| formula | method | remark | activation barrier relative to the adsorbed reactant [eV] |
|---|---|---|---|
| Ta(HBr)NBr₃* → TaNBr₃* + HBr* on the N-terminated ε-TaN(101̄1) surface | rev-vdW-DF2 | this method missed its lab check; the saddle has no imaginary mode on a rigid slab | 0.56 |